With rev-vdW-DF2, we obtain for LiZrAsO₅ (C2/c, No. 15) (remark: doubtful: it includes the strain energy of another functional's geometry) a heat of formation of -2.40 eV/atom.